DFT results

Task: estimate the r2SCAN+rVV10 result for Mg2In2Se5 in P-3m1.
Answer: E_f -1.03 eV atom⁻¹

Task: estimate the r2SCAN result for W₂TiO₈ in C2/c, #15.
Answer: E_f -2.48 eV atom⁻¹

Task: estimate the HSEsol result for In₂TeS₄ in I4/m, #87.
Answer: E_f -0.45 eV atom⁻¹

Q: What does r2SCAN give for CaTlCsO₃ in Cmcm, #63?
A: The E_f is -1.72 eV atom⁻¹.

Q: What does r2SCAN give for thortveitite-type In2Ge2O7 in C2/m (no spin)?
A: The E_f is -1.82 eV atom⁻¹.

Task: estimate the r2SCAN result for GaZn₂AgS₄ in I-42m, #121.
Answer: E_f -0.80 eV atom⁻¹

Task: estimate the r2SCAN result for sodium monophosphide in P2₁2₁2₁, #19.
Answer: E_f -0.51 eV atom⁻¹

Task: estimate the r2SCAN+rVV10 result for BaAsF in Cmcm, #63.
Answer: E_f -2.63 eV atom⁻¹

Task: estimate the r2SCAN result for Ba2AlSn2F11 in P32.
Answer: E_f -3.44 eV atom⁻¹

Q: What does r2SCAN give for Ti₆C₄As in Cmcm, #63?
A: The E_f is -1.03 eV atom⁻¹.

Task: estimate the HSE06 result for Ga₄HgAs₄Se in R3m, #160.
Answer: E_f -0.42 eV atom⁻¹

Task: estimate the r2SCAN result for CaDyScSe4 in Pnma.
Answer: E_f -2.13 eV atom⁻¹

Task: estimate the r2SCAN+rVV10 result for BiAuCa in F-43m, #216.
Answer: E_f -0.80 eV atom⁻¹

Task: estimate the r2SCAN result for Al₄Zr₃C₆ in R-3m, #166.
Answer: E_f -0.58 eV atom⁻¹

Q: What does r2SCAN+rVV10 give for sodium zinc trihydroxide in P4₂bc, #106?
A: The E_f is -1.40 eV atom⁻¹.

Task: estimate the r2SCAN+rVV10 result for GaNa₆Ge₂ in C2/m, #12.
Answer: E_f 0.00 eV atom⁻¹